Computed values

amorphous indium-gallium oxide (1:1 In:Ga), O atom (bonded to 3 Ga; 3.00 Å from the defect) at interstitial H (charge +1; as a hydroxyl; nearest metals Ga at 2.3 Å, Ga at 2.3 Å, Ga at 2.5 Å, Ga at 2.9 Å and In at 3.2 Å); DFT (r2SCAN) (remark: such values missed their lab check; a learned potential made the glass); electric quadrupole coupling constant C_Q of the O-17 nucleus: 5.06 MHz; asymmetry parameter η of the electric field gradient tensor: 0.24
amorphous Ga2O3 (a-Ga2O3), O atom (bonded to 3 Ga; 2.58 Å from the defect) at an O vacancy (charge 0; the missing O was bonded to 3 Ga; nearest metals Ga at 1.4 Å, Ga at 1.5 Å, Ga at 2.3 Å, Ga at 3.2 Å and Ga at 3.6 Å); HSE06 on r²SCAN geometries (remark: such values missed their lab check; a learned potential made the glass); electric quadrupole coupling constant C_Q of the O-17 nucleus: 5.86 MHz
InGaZnO4 (amorphous, quench rate = 270 K/ps), O atom (bonded to 1 In, 1 Ga and 1 Zn at 1.80 to 2.11 Å), quenched structure 7, no defects; HSE06 on r²SCAN geometries (remark: such values missed their lab check; a learned potential made the glass); electric quadrupole coupling constant C_Q of the O-17 nucleus: 3.87 MHz
amorphous In-Ga-Zn-O (In:Ga:Zn = 4:2:3), O atom (bonded to 2 In and 1 Ga at 1.86 to 2.19 Å), quenched structure 6, no defects; LAK on r²SCAN geometries (remark: such values missed their lab check; a learned potential made the glass); electric quadrupole coupling constant C_Q of the O-17 nucleus: 3.83 MHz